{"compound": "4H-silicon carbide", "system": "H-C pair (Hᵢ–C(Si)), 4H polytype, charge 0, Cs symmetry, local vibrational mode: the highest of 5, mainly a stretch of C-H", "method": "r2SCAN", "remark": "rough, as the stretch pulls hard on its neighbours", "harmonic frequency shift on replacing the defect's hydrogen with deuterium [cm^-1]": -750.5, "harmonic H/D frequency ratio with the defect's H replaced by D": 1.364, "¹²C→¹³C isotope shift of the harmonic frequency for one C atom 1.10 Å from the defect's H [cm^-1]": -7.5}
{"compound": "corundum (alumina)", "system": "Zr-C pair (ZrAl–CO), charge -1, C1 symmetry, local vibrational mode: the 2nd highest of 2", "method": "r2SCAN", "remark": "its lab check passed, but had no case like this; may lie within the host's longitudinal optical band", "¹²C→¹³C isotope shift of the harmonic frequency for the defect's C atom [cm^-1]": -20.5}
{"compound": "Si (silicon)", "system": "O-S pair (Oᵢ–S(Si)), charge +2, Cs symmetry, local vibrational mode: the 2nd highest of 2, mainly a stretch of Si-O", "method": "r2SCAN", "harmonic wavenumber shift Δν on substituting ¹⁸O for ¹⁶O at the defect's oxygen site [cm^-1]": -3.8}
{"compound": "alpha-quartz silica", "system": "H-C pair (Hᵢ–C(Si)), charge -1, C1 symmetry, local vibrational mode: the 5th highest of 6, mainly a stretch of O-C, in a phonon gap", "method": "r2SCAN", "remark": "its lab check passed, but had no case like this", "¹²C→¹³C isotope shift of the harmonic frequency for the defect's C atom [cm^-1]": -10.8, "harmonic isotopic shift on replacing ¹⁶O with ¹⁸O at a site 1.41 Å from the defect's C [cm^-1]": -22.0}
{"compound": "baddeleyite-type hafnium oxide", "system": "H in an interstitial position (Hᵢ), charge +1, C1 symmetry, local vibrational mode: the 2nd highest of 2, a bend or wag of H across its bond to O", "method": "r2SCAN", "harmonic isotopic shift on replacing ¹⁶O with ¹⁸O at a site 0.98 Å from the defect's H [cm^-1]": -3.2}
{"compound": "ordered Hf₀.₅Zr₀.₅O₂", "space_group": "Pc, monoclinic", "system": "H-Sc pair (Hᵢ–Sc(Hf)), polar orthorhombic phase, Hf and Zr in alternate (001) planes, charge -2, C1 symmetry, local vibrational mode: the highest of 3", "method": "r2SCAN", "harmonic frequency shift on replacing the defect's hydrogen with deuterium [cm^-1]": -440.8, "harmonic H/D frequency ratio with the defect's H replaced by D": 1.399}
{"compound": "InGaZnO₄ (IGZO)", "space_group": "P2/m, monoclinic", "system": "vacancy-N pair (VIn–NO), Ga and Zn ordered in rows, charge +4, C1 symmetry, local vibrational mode: the 4th highest of 5", "method": "r2SCAN", "remark": "its lab check passed, but had no case like this; the structure may be metastable in r2SCAN", "change in harmonic vibrational frequency on ¹⁵N labelling of the ¹⁴N atom of the defect [cm^-1]": -19.7}
{"compound": "AlAs (aluminum arsenide)", "system": "H-O pair (Hᵢ–O(As)), charge 0, Cs symmetry, local vibrational mode: the 4th highest of 10 found about its light atoms", "method": "r2SCAN", "remark": "further local modes may be missing", "harmonic wavenumber shift Δν on substituting ¹⁸O for ¹⁶O at the defect's oxygen site [cm^-1]": -21.2}
{"compound": "GaN (gallium nitride)", "system": "H-P pair (Hᵢ–P(N)), charge +1, Cs symmetry, local vibrational mode: the highest of 6 found about its light atoms, mainly a stretch of N-H", "method": "r2SCAN", "remark": "the structure may be metastable in r2SCAN", "harmonic frequency shift on replacing the defect's hydrogen with deuterium [cm^-1]": -893.7, "harmonic H/D frequency ratio with the defect's H replaced by D": 1.371, "harmonic ¹⁴N → ¹⁵N isotope shift for an N atom 1.02 Å from the defect H atom [cm^-1]": -6.7}
{"compound": "β-silicon nitride", "system": "C-Al pair (CSi–AlSi), charge 0, C1 symmetry, local vibrational mode: the 3rd highest of 3, mostly of atoms other than the defect's C, in a phonon gap", "method": "r2SCAN", "remark": "its lab check passed, but had no case like this; may lie within the host's longitudinal optical band", "¹²C→¹³C isotope shift of the harmonic frequency for the defect's C atom [cm^-1]": -1.6}
{"compound": "monoclinic gallium oxide", "system": "H-Be pair (Hᵢ–Be(Ga)), charge 0, at a 4-fold site of Ga, Cs symmetry, local vibrational mode: the highest of 3, mainly a stretch of O-H", "method": "r2SCAN", "harmonic frequency shift on replacing the defect's hydrogen with deuterium [cm^-1]": -1001.2, "harmonic H/D frequency ratio with the defect's H replaced by D": 1.375, "harmonic isotopic shift on replacing ¹⁶O with ¹⁸O at a site 0.97 Å from the defect's H [cm^-1]": -11.5}
{"compound": "monoclinic zirconia", "system": "H in an interstitial position (Hᵢ), charge +1, C1 symmetry, local vibrational mode: the 2nd highest of 2, a bend or wag of H across its bond to O", "method": "r2SCAN", "harmonic isotopic shift on replacing ¹⁶O with ¹⁸O at a site 0.98 Å from the defect's H [cm^-1]": -3.1}
{"compound": "wurtzite AlN", "space_group": "P63mc", "system": "interstitial H next to interstitial N, charge -2, Cs symmetry, local vibrational mode: the highest of 4", "method": "r2SCAN", "harmonic frequency shift on replacing the defect's hydrogen with deuterium [cm^-1]": -514.9, "harmonic H/D frequency ratio with the defect's H replaced by D": 1.397}
{"compound": "Si₂N₂O (disilicon dinitride oxide)", "space_group": "Cmc2₁, orthorhombic", "system": "H-P pair (Hᵢ–P(Si)), charge 0, C1 symmetry, local vibrational mode: the highest of 4, mainly a stretch of P-H", "method": "r2SCAN", "harmonic frequency shift on replacing the defect's hydrogen with deuterium [cm^-1]": -660.5, "harmonic H/D frequency ratio with the defect's H replaced by D": 1.394}
{"compound": "c-indium oxide", "system": "H-C pair (Hᵢ–C(O)), charge -1, C1 symmetry, local vibrational mode: the 3rd highest of 4, an asymmetric In-C-In stretch", "method": "r2SCAN", "remark": "its lab check passed, but had no case like this", "¹²C→¹³C isotope shift of the harmonic frequency for the defect's C atom [cm^-1]": -20.0}
{"compound": "molybdenite (molybdenum disulfide)", "space_group": "P6₃/mmc, hexagonal", "system": "H in an interstitial position (Hᵢ), 2H polytype, at the measured lattice, charge 0, Cs symmetry, local vibrational mode: the highest of 3, mainly a stretch of S-H", "method": "r2SCAN", "harmonic frequency shift on replacing the defect's hydrogen with deuterium [cm^-1]": -592.7, "harmonic H/D frequency ratio with the defect's H replaced by D": 1.396, "harmonic frequency shift Δω for ³⁴S substituting for one ³²S at a distance of 1.40 Å from the defect's hydrogen [cm^-1]": -1.5}